DFT results

1. orthorhombic Cd1 In2 S3 Se1 [Imm2]: HSE06 hybrid DFT calculated min. direct gap 1.77 eV, calculated E_gap with SO coupling 1.72 eV
2. orthorhombic Ca23 Mg1 O32 Sn4 [Cmmm]: r2SCANh calculated bandgap 4.8 eV